## EtSH adsorbed on a free monolayer of WS2, molecularly adsorbed at 0.72 per nm²
r2SCAN+rVV10 results
shortest nonbonded distance from adsorbate H to surface S: 2.88 Å

## tBuOH adsorbed on a free monolayer of MoS2, molecularly adsorbed at 0.72 per nm²
r2SCAN+rVV10 results
shortest nonbonded distance from adsorbate H to surface S: 2.87 Å